DFT results

## ordered crystalline ZnGaInO4 (P2/m, no. 10), La interstitial migration, +3 charge state
r2SCAN results
remark: In r2SCAN another form that isn't compact lies up to 0.5 eV below the one that the barrier counts from
migration energy along [0 1 0]: 2.02 eV
upper bound on the migration barrier in the (1 0 -1) plane: 2.49 eV
upper limit of the migration energy for three-dimensional diffusion: 2.70 eV